Simulation summary

At the PBEsol on rescaled r²SCAN geometries level, a free-standing (010) slab, 2.93 nm thick, of TiSi2 (Cmcm, No. 63) (21-atomic-layer slab, both surfaces Si-terminated, unrelaxed spacing of 1.99 Å to the subsurface Ti layer, T = 300 K, transport along [100]) (remark: not checked against measurements) shows a ballistic conductance per width of 15.9 G₀/nm, a ballistic conductance per cross-sectional area of 0.424 ×10¹⁵ S/m², a ratio to the bulk's ballistic conductance per area of 1.12 and a ratio to the bulk's conductivity (at the same constant relaxation time) of 1.04. According to PBEsol + non-self-consistent spin-orbit coupling on rescaled r²SCAN geometries, a free-standing 3.1 nm thick (0001) film of Pd2Al3 (P-3m1) (30 atomic layers, both faces Al-terminated and cut 1.02 Å above the next Pd layer, 300 K, current along [11-20]) (remark: not checked against measurements) has a ballistic conductance per width (Fermi level shifted by -0.2 eV) of 22.6 G₀/nm, a ballistic conductance per width (Fermi level shifted by -0.1 eV) of 22.9 G₀/nm, a ballistic conductance per width (Fermi level shifted by +0.1 eV) of 20.0 G₀/nm and a ballistic conductance per width (Fermi level shifted by +0.2 eV) of 20.4 G₀/nm. At the PBEsol + non-self-consistent spin-orbit coupling on rescaled r²SCAN geometries level, a free-standing (111) slab, 0.42 nm thick, of OsSi (Pm-3m, No. 221) (thickness 5 atomic layers, two Si-terminated surfaces, T = 300 K, I ∥ [10-1]) (remark: not checked against measurements) shows a ballistic conductance per width of 4.78 G₀/nm, a ballistic conductance per cross-sectional area of 0.874 ×10¹⁵ S/m², a ratio to the bulk's ballistic conductance per area of 2.56 and a ratio to the bulk's conductivity (at the same constant relaxation time) of 1.56. According to PBEsol on rescaled r²SCAN geometries, a free-standing (111) slab, 0.43 nm thick, of OsAl (Pm-3m, No. 221) (thickness 5 atomic layers, two Al-terminated surfaces, T = 300 K, I ∥ [1-21]) (remark: not checked against measurements; functionals differ widely on its moments) has a ballistic conductance per width of 5.72 G₀/nm, a ballistic conductance per cross-sectional area of 1.03 ×10¹⁵ S/m², a ratio to the bulk's ballistic conductance per area of 0.743 and a ratio to the bulk's conductivity (at the same constant relaxation time) of 0.472.